Task: estimate the HSE06 hybrid DFT result for K₂ZnGeTe₄ (I4̄2m, tetragonal).
Answer: calculated least direct gap 1.29 eV and calculated band gap with spin-orbit coupling 0.88 eV

Q: What does r2SCAN meta-GGA give for HfP2O7 (P21/c)?
A: The shear modulus is 38 GPa and the Young's modulus is 83 GPa.